Calculated properties

According to PBEsol, substitutional Ge on the Si site (12-fold site) in C49 titanium disilicide (12.5% Ge substitution) has an electronic density of states near the Fermi level (within about 0.4 eV) of 0.289 states/eV per atom.
At the PBEsol level, the (11-20) surface of Ba2Ag2PBi (space group P-6m2) (9.4 Å thick) shows a ⟨d_NN⟩ of 2.806 Å, a vertical distance between the film's topmost and bottommost nuclei of 7.909 Å and a closest atom–atom distance of 2.504 Å.
According to PBEsol+D3(BJ), the (001) surface of aragonite-type strontium carbonate (12.6 Å thick) (remark: doubtful: it includes the strain energy of another functional's geometry) has a γ_surf of 0.99 J m-2.
At the rev-vdW-DF2 level, an isolated sheet of Sn2SSe3 (space group Pm) (1-layer) (remark: doubtful) shows an ionization potential of 6.37 eV.
According to PBEsol, the (110) surface of Sc4InN5 (space group C2/m) (12.1 Å thick) has an ionization potential of 3.96 eV.
At the LDA level, the (111) surface of YSn3 (space group Pm-3m) (13.3 Å film) shows a γ_surf of 0.59 J m-2.
According to PBEsol, In2Al2As3Sb (space group Pm) has an E_form of -0.22 eV atom⁻¹.
At the r2SCAN level, Cd substituting for Ga in a sheet of InGaS2 (1 in 9) (remark: doubtful) shows a CBM depth below vacuum of 5.88 eV.
At the PBEsol level, the (010) surface of ZrTiGe2 (space group Amm2) (5.8 Å thick) (remark: doubtful: it includes the strain energy of another functional's geometry) shows a γ_surf of 1.79 J m-2.
According to PBEsol, the (11-20) surface of GaAl3O6 (space group R-3) (7.3 Å film) has a ⟨d_NN⟩ of 1.811 Å, a vertical distance between the film's topmost and bottommost nuclei of 6.684 Å and a closest atom–atom distance of 1.703 Å.
At the PBEsol level, an isolated sheet of TaMoSe3S (remark: doubtful) shows a work function Φ of 5.59 eV.
According to r2SCAN, the (110) surface of cubic cesium iodide (16.5 Å thick) has a CBM depth below vacuum of 1.13 eV. When CsI (Pm-3m) is measured, the electron affinity is 0.1 eV.